DFT results

crystal  space group  method  total magnetic moment per atom [μB per atom]
BaBeSi  P-6m2  r²SCAN+rVV10  0.00
ReI3  R-3m  DFT (r2SCAN)  0.00
Cu3Al4Si4  Ibam  DFT (PBEsol)  0.00
BiSe  C2/m  rev-vdW-DF2  0.00